DFT results

Ru6Ga5Ge in Cmmm by r2SCAN meta-GGA → spectral width of the hyperbolic regime 0.00 eV, average interband contribution to Im(ε) in the 800–2500 nm range 7.6
Sc3IrCu in Cmcm by r2SCAN meta-GGA → spectral width of the hyperbolic regime 0.00 eV, average interband contribution to Im(ε) in the 800–2500 nm range 36
Au4 Sn6 Sr1 in #121 by r2SCAN meta-GGA → spectral width of the hyperbolic regime 0.00 eV, average interband contribution to Im(ε) in the 800–2500 nm range 62
Ta2Nb5Pt in I4/mmm by r2SCAN meta-GGA → spectral width of the hyperbolic regime 0.00 eV, average interband contribution to Im(ε) in the 800–2500 nm range 65
Ge1 Ni7 P2 in #139 by r2SCAN meta-GGA → spectral width of the hyperbolic regime 0.00 eV, average interband contribution to Im(ε) in the 800–2500 nm range 41
Ag1 As1 Pd2 in #123 by r2SCAN meta-GGA → spectral width of the hyperbolic regime 0.00 eV, average interband contribution to Im(ε) in the 800–2500 nm range 32
Ca2 Ir1 Zn1 in #160 by r²SCAN+rVV10 → spectral width of the hyperbolic regime 0.00 eV, average interband contribution to Im(ε) in the 800–2500 nm range 21
Al1 Nb1 Pt2 in #123 by r2SCAN meta-GGA → spectral width of the hyperbolic regime 0.00 eV, average interband contribution to Im(ε) in the 800–2500 nm range 31